First-principles data

formula, system, method, Eel(quartet) − Eel(doublet) [eV]
gaseous ZrMe2⁻, "doublet, anion of: dimethylzirconium", PBE0-D3(BJ)//ωB97X-D3(BJ), 0.26